Simulation summary

We ran a mean-field microkinetic model on rev-vdW-DF2 (worse than guessing on published processes) on the IrH(PF3)4/(CH3)2NNH2 thermal ALD process for Ir on Ir(111) (doses: 10 Pa for 2 s then 100 Pa for 10 s, with 5 s purges) (remark: this model missed its lab check; no growth of Ir; that may be false, as this functional puts deposition too far uphill) and found that its net growth per cycle (GPC) of Ir at 300 °C is 0.092 atoms/nm². When the CpIr(C2H4)2–purge–Si3H8–purge sequence for thermal ALD of IrSi on the Si-terminated IrSi(011) substrate (lattice constants b < a < c) (doses: 10 Pa for 2 s then 100 Pa for 10 s, with 5 s purges) is calculated with a mean-field microkinetic model on r2SCAN+rVV10//rev-vdW-DF2 (worse than guessing on published processes) (remark: this model missed its lab check; growth from the precursor alone may be false; the model has no sink for the precursor's carbon, so any that stays limits growth; no growth of IrSi, with solid SiC favoured; that may be false, as this functional puts deposition too far uphill; not yet steady), the net growth per cycle (GPC) of Ir at 100 °C is 0.00 atoms/nm² and the net growth per cycle (GPC) of Si at 100 °C is 0.00 atoms/nm².